DFT results

molybdenum diphosphide (Cmc2₁), applied [001]–[010] shear of +4.5%
functional: SOGGA11
electronic DOS in a window of about ±0.2 eV centered on the Fermi energy: 0.175 states/eV per atom
strain energy: 13.78 meV atom⁻¹
shear stress τ: 6.618 GPa

YCu₄Zn₂ (I4/mmm), under biaxial strain of +0.75% in the (001) plane
functional: MS0
electronic DOS in a window of about ±0.2 eV centered on the Fermi energy: 0.452 states/eV per atom